First-principles data

We ran LDA on stannite Cu2ZnSiTe4 in I-42m (remark: without LO-TO splitting) and found that its highest phonon wavenumber at q = 0 (without LO–TO splitting) is 353 cm⁻¹.